Simulation summary

Compound	Symmetry	Case	Method	Remark	Result
beta-Si3N4 (10-10) (clean surface)	-	F atom (in F4W; bonded to W; one of 4 alike) of reacted WF6 (split into F4W (on N) and 2 × F (on Si)), surface coverage 0.76 nm⁻²	r2SCAN on r2SCAN+rVV10 geometries	other products may be lower; less sure, as electrons probably drifted into a level that the hole pulls down	Bader charge of F with the core hole (hole charge included) 0.04 e; extra electrons in the adsorbate's Bader volumes with the core hole relative to the ground state (overestimate of charge transfer) 0.43
bare GaN(10-10)	-	F atom (in C5HF6O2; bonded to C; F-C 1.34 Å; one of 3 alike) of reacted hexafluoroacetylacetone (enol) (split into C5HF6O2 (on Ga and N) and H (on N)), coverage 1.01 per nm²	r2SCAN on r2SCAN+rVV10 geometries	other products may be lower	Bader atomic charge q(F) in the electronic ground state -0.68 e; Bader charge of F with the core hole (hole charge included) 0.05 e; extra electrons in the adsorbate's Bader volumes with the core hole relative to the ground state (overestimate of charge transfer) 0.17; range of initial-state F 1s core-level shifts among like atoms (max − min) 0.21 eV
one fluorine atom introduced into the amorphous W4N structure	-	single supercell, lowest-energy position, d(W) = 2.08, 2.10, 2.24 Å	r²SCAN	a most stable site has a host atom moved to another place, and a lower one may have been missed; a learned potential made the glass	F Bader charge -0.79 e; approximate partial molar volume of fluorine (per atom) 8.3 Å^3; maximum host-atom displacement (W atom) 1.63 Å
pentatitanium trisilicide	P6_3/mcm	migration of the F interstitial, highest saddle point on the [001] migration path, F adjacent to 3 Ti	r²SCAN	-	Bader charge on F -0.86 e; F Bader volume 10.4 Å^3